Simulation summary

RhPt2Cu (space group Pmmm) (on the lattice of CoPt2Cu) was studied in DFT-HSE06 (remark: without LO-TO splitting), where its highest zone-center phonon equals 229 cm⁻¹.